First-principles data

We ran ωB97M-V//ωB97X-D3(BJ) on the gas-phase DI channel e⁻ + GaF(OH) → 2e⁻ + Ga(OH)⁺ + F (remark: not checked against measurements) and found that its thermodynamic threshold (T = 0 K) is 12.75 eV. We ran scalar-relativistic CCSD(T) on an isolated pair of neutral Si and Sn atoms (lowest electronic state found, spin-unrestricted) (remark: unlike r2SCAN's) and found that its Nα − Nβ at R = 0.5 Å is 0.00 and its Nα − Nβ at R = 2 Å is 0.00. When the gas-phase dissociation InFBr2 → InBr2 + F is calculated with CCSD(T)//ωB97X-D3(BJ) (remark: not checked against measurements), the bond dissociation energy at 0 K is 4.52 eV. We ran r2SCAN+rVV10 on the reaction N-H* + HfCp(OMe)3 → N-Hf(C5H5)(OMe)2* + MeOH (HfCp(OMe)3 = (cyclopentadienyl)trimethoxohafnium) at a full inhibitor layer of acetylacetone (enol) (bound by Hacac + NH2* → C5H7O2* + NH3; 3.4 per nm²), less one molecule per cell, on amorphous Si3N4 with 4.3 NH2 and 4.3 NH per 100 Å² of surface (1.16 nm² cell) (remark: one patch of a glass that a learned potential made; the slab has a lower form) and found that its QTAIM charge of the reacting N atom at the transition state is -1.78 e, its QTAIM charge of the reacting H atom at the transition state is 0.59 e, its QTAIM charge of the reacting Hf atom at the transition state is 2.52 e and its QTAIM charge of the reacting O atom at the transition state is -1.24 e. When a surface Zn atom (bonded to H and 3 O; 1.7 Å below the adsorbate-free surface's top heavy atom) beside intact adsorbed SiHMe3 on bare amorphous InGaZnO4 substrate (coverage 0.86 per nm²) is calculated with r2SCAN+rVV10 (remark: one small patch, and a learned potential made the glass; at best metastable, as a reacted form is lower), the r(Zn-H) is 1.74 Å, the d_min(Zn–O) is 1.89 Å and the longest Zn-O bond distance is 2.01 Å. When the ligand transfer O* + Hhfac → O-H* + hfac*, which hands hfac to a top Cu atom (originally bonded to 1 O) on clean (111) surface of Cu2O (1.24 nm² cell) is calculated with HSE06-D3(BJ)//r2SCAN+rVV10 (remark: not checked against measurements), the reaction energy from the separated reactants to the product is -1.60 eV and the reaction energy (from the separated reactants to the product, in the surface's lowest form found) is -1.58 eV. When polar orthorhombic HfO2 (space group Pca2_1) with 12.5% of the cations replaced by Y and 12.5% by Ta (stress-free, one quasi-random Hf24Y4Ta4O64 cell) is calculated with r²SCAN (remark: not checked against measurements), the Hill-averaged bulk modulus is 200 GPa and the isotropic aggregate shear modulus, (GV + GR)/2 is 108 GPa. When an O vacancy near the interface of HfO2 on Ge(001) (5.8 Å into the amorphous HfO2 from interface 2, the lower (001) face of Ge against HfO2, at a site bonded to 4 Hf, Fermi level at the VBM of Ge, against O2 molecules) is calculated with HSE (remark: one site in one model; includes a wider rearrangement of the stack; not converged with the cell's size; an unsure charge correction; a lower structure may be missing; not checked against measurements), the formation energy of the defect with charge q = +2 is 0.37 eV. We ran rev-vdW-DF2 on single Rh atom on free-standing ML 1H-NbS2 with one empty S column (remark: not checked against measurements) and found that its energy barrier for passing through the monolayer from the landing site is 1.56 eV. When the ligand transfer F* + SiHCl(CH3)2 → H* + SiFCl(CH3)2, which hands H to a top Al atom (originally bonded to 2 O and 2 F) on amorphous Al2O3 with 7.2×10¹⁴ F atoms/cm² (1.11 nm² cell) is calculated with ωB97M-V//r2SCAN+rVV10 (remark: r2SCAN+rVV10 missed its lab check on barriers; one patch of a glass that a learned potential made; the barrier may be largely the molecule's release from another site; the surface is metastable, as it has a lower form), the ΔE‡ relative to the adsorbed state is 1.28 eV, the energy of the TS referenced to the separated reactants is 0.37 eV, the barrier for the reverse step, starting from the adsorbed products is 0.70 eV and the effective activation energy Ea,eff (largest uphill climb from any state to a later one, desorption included) is 1.28 eV. When a C atom (in C4H10Al; bonded to 3 H and C; one of 2 alike) of reacted AlEt3 (split into C4H10Al (on Ni) and C2H5 (on Si)) on bare (010) surface of NiSi (space group Pnma, b < a and b < c) (coverage 0.89 per nm²) is calculated with RPBE ΔSCF on r2SCAN+rVV10 geometries (remark: its lab check passed, but had no case like this; the thin slab distorts; the surface is metastable, as it has a lower form; other products may be lower), the C 1s core-level binding energy (CLBE, Fermi-level reference, aligned to one measured peak) is 284.54 eV. When a random distribution of interstitial nitrogen in RhAl [Pm-3m, No. 221] (6.1 per 100 lattice sites) is calculated with GGA-PBEsol (remark: a cell changed shape, which a film might not allow; not fully relaxed), the atomic RMSD from ideal lattice sites is 0.16 Å, the largest principal strain against the perfect crystal at equal volume (in any cell, uncertain by up to 2 points) is 3.4 %, the mean coordination number (CN) of an interstitial with Al atoms is 2.4 and the mean coordination number (CN) of an interstitial with Rh atoms is 2.7. We ran HISS on a Si dangling bond (backed by three Si) near the interface of HfSiO4 on Si(001) (0.6 Å into the Si from interface 2, the lower (001) face of Si against HfSiO4, Fermi level at the VBM of Si, against H2 molecules) (remark: one site in one model; not checked against measurements) and found that its defect formation energy with the hydrogen-passivated site as the starting structure, charge +1 is 1.05 eV, its defect formation energy with the hydrogen-passivated site as the starting structure, charge 0 is 1.25 eV and its defect formation energy with the hydrogen-passivated site as the starting structure, charge -1 is 2.46 eV. When a free-standing (100)-oriented anatase TiO2 film (I41/amd, 8 cation layers thick) (at -2% biaxial strain, bare) is calculated with one-shot HSE06 on r2SCAN+rVV10 orbitals and geometries (remark: not checked against measurements; these methods wrongly put other TiO2 phases below rutile), the energy relative to the bulk rutile (P42/mnm) phase without strain is 109.8 meV per cation and the energy of the equally strained crystal that it was cut from relative to the bulk rutile (P42/mnm) phase without strain is -63.2 meV per cation. When the unimolecular decomposition SnCl(OH)3⁻ → Cl⁻ + Sn(OH)3 in vacuum is calculated with ωB97M-V//ωB97X-D3(BJ) (remark: not checked against measurements), the D(0 K) is 1.76 eV. We ran harmonic transition-state theory on r2SCAN+rVV10//rev-vdW-DF2 on the reaction cyclo[C(CHCH)CCCHCH]* → cyclo[C(CH)CCCHCH]* + CH* on Si-terminated NiSi2(111) (remark: the same calculation in rev-vdW-DF2 missed its lab check on barriers; the surface itself rearranges) and found that its lg(k_fwd/s⁻¹) at 200 °C is -7.6, its lg(k_fwd/s⁻¹) at 300 °C is -4.2, its lg(k_fwd/s⁻¹) at 400 °C is -1.8 and its 300 °C reverse rate constant per site at unit coverages, log10(k/s⁻¹) is 9.2. We ran r2SCAN-D4/SMD//B3LYP-D4 with no outer waters on the aqueous half-reaction [VOCl2(H2O)3] + H⁺ + e⁻ ⇌ [VCl2(OH)(H2O)3] (remark: the same calculation in ωB97M-V/SMD missed its lab check; the method's mean absolute error on like measurements is 0.26 V) and found that its standard redox potential (vs. SHE) is 0.01 V. When CH3CH2CH2 adsorbed on Co(0001) is calculated with r2SCAN+rVV10//rev-vdW-DF2 (remark: the same calculation in rev-vdW-DF2 missed its lab check), the ΔEf [CH4(g)/H2(g) reference] is 1.55 eV. We ran HSE on rhenium on the gallium site (ReGa) in GaN (with the pure elements as reservoirs) (remark: a hybrid suits this metal reservoir poorly; not checked against measurements) and found that its E_form at the VBM (q = 0) is 5.12 eV. When an isolated neutral B–Ar atom pair (lowest electronic state found, relative to the separate atoms) is calculated with scalar-relativistic ωB97M-V (remark: not checked against measurements), the E_int at R = 0.7 Å is 114.8 eV, the E_int at R = 0.8 Å is 73.61 eV, the E_int at R = 0.9 Å is 46.30 eV, the E_int at R = 1 Å is 29.04 eV, the E_int at R = 1.1 Å is 18.39 eV and the E_int at R = 1.2 Å is 11.88 eV. When an ordered monolayer of the phosphonic acid C4H11O3P (R-PO(OH)2 → RPO3H* + ½ H2, R = butyl) on pristine Ru(0001) (3.17 molecules per nm², 1 per cell) is calculated with r2SCAN+rVV10 on rev-vdW-DF2 geometries (remark: this kind of calculation missed its lab check; such changes were mostly too negative), the work function change upon coating is -2.13 eV. When near-interface oxygen vacancy in a-Al2O3/a-InGaZnO4 (2.5 Å into the amorphous InGaZnO4 from interface 2) is calculated with r²SCAN (remark: one site in one model; the glass itself may hold the carrier; a nearby site is lower; a lower state of another sort isn't counted; a lower structure may be missing; the same calculation in HSE06 missed its lab check), the +2/0 CTL referenced to the VBM of amorphous InGaZnO4 is 1.40 eV. When the aqueous cleavage of the Si-O bond of Si(OH)2-O in the ring Si(OH)2O(Si(OH)2O) (a cluster model of strained SiO2) by water (3 further explicit waters, in pure water, associative path) is calculated with ωB97M-V/C-PCM//B3LYP-D4 (remark: this method missed its lab check; the change with temperature is unreliable), the log10 of the Eyring rate constant per bond (s⁻¹) in pure water at 80 °C is 9.1 and the log10 of the Eyring rate constant per bond (s⁻¹) in pure water at 160 °C is 8.2. We ran DD-PBE0 on O at an interstitial site in amorphous In-Ga-Zn oxide (In:Ga:Zn = 1:3:6 at. ratio) (at a site where it rests at charge 0 as a peroxide ion, with O bonded to Ga at 2.25 Å, In at 2.27 Å, and O bonded to Ga at 1.92 Å, Zn at 2.03 Å, Zn at 2.27 Å) (remark: a learned potential made the glass; not checked against measurements, and a related check on crystals missed; one site in one model) and found that its (2-/0) defect level below the bottom of the conduction band is 1.40 eV and its (2-/0) defect level above the top of the valence band is 2.31 eV. We ran HSE on near-interfacial oxygen vacancy in the Si2N2O/Si(001) system (1.8 Å into the amorphous Si2N2O from interface 2, at a site bonded to 2 Si, Fermi level at the VBM of Si, against O2 molecules) (remark: one site in one model; a lower state of another sort isn't counted; not checked against measurements) and found that its formation energy of the defect with charge q = +1 is 4.98 eV. We ran transition-state theory on ωB97M-V//r2SCAN+rVV10 on the reaction O-H* + HfCl4 → O-HfCl3* + HCl at a full inhibitor layer of 3-hexyne (bound by hexyne + H* → C6H11*; 2.5 per nm²) on amorphous HfO2 with 6.7 OH per nm² (1.19 nm² cell, gas at 10 Pa) (remark: not checked against measurements; includes a rearrangement of the surface; one patch of a glass that a learned potential made; with estimated vibrations) and found that its base-10 logarithm of the per-site net rate in s⁻¹ at 150 °C, assuming no competing reactions is -3.2, its base-10 logarithm of the per-site net rate in s⁻¹ at 250 °C, assuming no competing reactions is -0.1 and its base-10 logarithm of the per-site net rate in s⁻¹ at 350 °C, assuming no competing reactions is 2.0. When gaseous AsO(OH)2 (name: dihydroxooxoarsenic) is calculated with binary-encounter-Bethe (BEB) theory on Hartree-Fock orbitals with an ωB97M-V threshold (remark: not checked against measurements; its ionization threshold is unsure), the ⟨σ_ion v⟩ for Maxwellian electrons at kT_e = 2 eV is 8e-17 m³/s, the ⟨σ_ion v⟩ for Maxwellian electrons at kT_e = 3 eV is 7.9e-16 m³/s, the ⟨σ_ion v⟩ for Maxwellian electrons at kT_e = 5 eV is 6.3e-15 m³/s and the ⟨σ_ion v⟩ for Maxwellian electrons at kT_e = 10 eV is 4e-14 m³/s. When a self-adatom on bcc W(110) (ideal cut) is calculated with r2SCAN + transition-state theory with r2SCAN vibrations (remark: this method missed its lab check), the log10 of the defect diffusion coefficient along [001] in cm²/s at 300 °C is -11.3, the log₁₀ δD (surface mass transport, cm³/s, 100 °C, along [001]) is -40.8, the log₁₀ δD (surface mass transport, cm³/s, 300 °C, along [001]) is -30.1 and the log₁₀ δD (surface mass transport, cm³/s, 400 °C, along [001]) is -27.2. We ran LC-ωPBE-D3(BJ)/SMD//B3LYP-D4 on the aqueous cleavage of the Ga-P bond of Ga(OH)2(H2O)-PH2 (a cluster model of GaP) by OH⁻ (6 further explicit waters, etchant at 1 mol/L, hydrolysis) (remark: this method missed its lab check; the change with temperature is unreliable; the metal has fewer neighbors than in many solids, so may react far more easily than its film; the metal may hold too few waters; ωB97M-V's barriers on metals are below measured ones) and found that its common logarithm of the transition-state theory (TST) rate per bond per second in 1 molar etchant at 80 °C is 0.5. When the oxygen self-interstitial next to the oxygen self-interstitial (O_i–O_i) in monoclinic Ga2O3 (charge +1, spin 1/2, about C1 symmetry, nucleus: Ga with 6 O at 1.92 to 2.08 Å, 2.94 Å from the atom with the most spin) is calculated with PBEsol on HSE06 geometries (remark: this charge is never the stable one; the isotropic part lacks core polarization), the ⁶⁹Ga isotropic hyperfine coupling is -20.9 MHz and the axial hyperfine coupling constant b of ⁶⁹Ga (with A∥ = a + 2b) is 0.02 MHz. When the removal of one surface atom as PF3(g) on initially bare InP(110) surface at HF coverage of 4.1 nm⁻² (1.47 nm² cell) is calculated with r2SCAN+rVV10 (remark: not checked against measurements; a rebuilt layer, which a real surface needn't reach; an upper bound), the lowest-energy removal cost among the sites examined, any ligands taken off the surface is 2.82 eV. We ran r2SCAN-D4/SMD//B3LYP-D4 with 12 explicit outer waters on the formation of [VO(C2H5NO2)(OH)2(H2O)2]⁺ from [VO2(H2O)4]⁺ and C2H5NO2 in aqueous solution with release of H2O (ligand, in any protonation state: glycinate) (remark: not checked against measurements, and ωB97M-V/SMD's mean absolute error on binding constants is 1.8 log units) and found that its log10(Keq) at T = 25 °C is 0.4.